Calculations on a missing aluminum atom at the arsenic-terminated core of the 90° Shockley partial in AlAs (space group F4̄3m) (Burgers vector 1/6⟨112⟩, line along ⟨110⟩, glide plane (111), core structure: glide set, with the double-period reconstruction, one defect per 16.1 Å of line) with r2SCAN (remark: not checked against measurements) yield an ε(+3/+1) − E_VBM in the bulk of 0.27 eV, an ε(+1/0) − E_VBM in the bulk of 0.34 eV, an ε(0/-1) − E_VBM in the bulk of 0.56 eV, an ε(-1/-2) − E_VBM in the bulk of 0.85 eV and an ε(-2/-3) − E_VBM in the bulk of 1.19 eV.
Calculations on Ti_Ga substitutional defect at a 90° Shockley partial with Ga core in GaAs (space group F4̄3m) (Burgers vector 1/6⟨112⟩, line along ⟨110⟩, glide plane (111), core structure: glide set, with the double-period reconstruction, one defect per 16.0 Å of line) with r2SCAN (remark: not checked against measurements) yield a Fermi level above the bulk VBM at which the defect at the core changes between charge states +1 and 0 of 0.50 eV and an ε(+1/0) − E_VBM in the bulk of 0.37 eV.
Calculations on Ni on Si's site at the perfect screw dislocation in Si (space group Fd-3m) (Burgers vector 1/2⟨110⟩, line along ⟨110⟩, core structure: glide set, reconstructed with a double period, one defect per 15.4 Å of line) with r2SCAN (remark: not checked against measurements) yield an ε(+1/0) − E_VBM in the bulk of 0.09 eV and an ε(0/-1) − E_VBM in the bulk of 0.42 eV.
With r2SCAN, we obtain for Ge substituting for P at the In core of a 90° Shockley partial in InP (space group F4̄3m) (Burgers vector 1/6⟨112⟩, line along ⟨110⟩, glide plane (111), core structure: glide set, with the double-period reconstruction, one defect per 16.7 Å of line) (remark: not checked against measurements) an ε(0/-1) − E_VBM in the bulk of 0.12 eV.
Calculations on Mg_Al substitutional defect at a 30° Shockley partial with Al core in AlP (space group F4̄3m) (Burgers vector 1/6⟨112⟩, line along ⟨110⟩, glide plane (111), core structure: glide set, with its core atoms paired along the line, one defect per 15.5 Å of line) with r2SCAN (remark: not checked against measurements) yield an ε(0/-1) − E_VBM in the bulk of 0.12 eV.
With r2SCAN, we obtain for interstitial oxygen at an undissociated basal-plane screw dislocation in GaN (space group P6₃mc) (Burgers vector 1/3⟨11-20⟩, line along ⟨11-20⟩, core structure: shuffle set, in the middle of a six-membered ring, one defect per 12.7 Å of line) (remark: not checked against measurements) a Fermi level above the bulk VBM at which the defect at the core changes between charge states +1 and 0 of 0.87 eV, an ε(+2/0) − E_VBM in the bulk of 1.01 eV and an ε(0/-2) − E_VBM in the bulk of 2.15 eV.
Calculations on O_i at the Sb-terminated core of the 90° Shockley partial in GaSb (space group F4̄3m) (Burgers vector 1/6⟨112⟩, line along ⟨110⟩, glide plane (111), core structure: glide set, with the double-period reconstruction, one defect per 17.3 Å of line) with r2SCAN (remark: not checked against measurements) yield a Fermi level above the bulk VBM at which the defect at the core changes between charge states 0 and -2 of 0.25 eV.
Calculations on C-site O at the C-core 90° partial (Shockley type, basal plane) in SiC (space group P6₃mc) (4H polytype, Burgers vector 1/3⟨1-100⟩, line along ⟨11-20⟩, glide plane (0001), core structure: glide set, with the single-period reconstruction, one defect per 12.3 Å of line) with r2SCAN (remark: not checked against measurements) yield an ε(+2/+1) − E_VBM in the bulk of 1.70 eV and an ε(+1/0) − E_VBM in the bulk of 1.97 eV.
Calculations on Co dopant at an C lattice site, 1/2⟨110⟩{001} Lomer edge dislocation, in C (space group Fd3̄m) (Burgers vector 1/2⟨110⟩, line along ⟨110⟩, glide plane (001), core structure: 5/7 ring, one defect per 10.1 Å of line) with r2SCAN (remark: not checked against measurements; the crystal between the cell's cores is strongly sheared) yield a Fermi level above the bulk VBM at which the defect at the core changes between charge states +1 and 0 of 0.21 eV, a Fermi level above the bulk VBM at which the defect at the core changes between charge states 0 and -1 of 2.02 eV, an ε(+1/0) − E_VBM in the bulk of 1.60 eV, an ε(0/-1) − E_VBM in the bulk of 2.96 eV and an ε(-1/-2) − E_VBM in the bulk of 4.20 eV.